Compound  Space group  Theory  Result
ordered Al0.5In0.5P0.25As0.75  C2/m  DFT (r2SCAN)  mean distance from In to its 6 nearest neighbours 2.789 Å; mean distance from Al to its 6 nearest neighbours 2.655 Å
ordered In0.5Ga0.5AsO4  Immm  hybrid DFT (HSE06)  mean distance from In to its 6 nearest neighbours 2.092 Å
Cu3Sc2InO6  C2/m  DFT (r2SCAN)  mean distance from In to its 6 nearest neighbours 2.184 Å; mean distance from Sc to its 6 nearest neighbours 2.129 Å
Ag3InGa2O6  C2/m  hybrid DFT (HSE06)  mean distance from In to its 6 nearest neighbours 2.161 Å; mean distance from Ga to its 6 nearest neighbours 2.009 Å
Al2InSe2S2  Cm  DFT (r2SCAN)  mean distance from In to its 6 nearest neighbours 2.721 Å; mean distance from Al to its 6 nearest neighbours 2.567 Å
YSc2In2N5  Cm  DFT (r2SCAN)  mean distance from In to its 6 nearest neighbours 2.340 Å
BiInSe3  P21/m  hybrid DFT (HSE06)  mean distance from In to its 6 nearest neighbours 2.784 Å
YInGe2O7  C2  DFT (r2SCAN)  mean distance from In to its 6 nearest neighbours 2.171 Å; mean distance from Y to its 6 nearest neighbours 2.286 Å
AlIn2Se2S2  C2/m  DFT (r2SCAN)  mean distance from In to its 6 nearest neighbours 2.752 Å; mean distance from Al to its 6 nearest neighbours 2.556 Å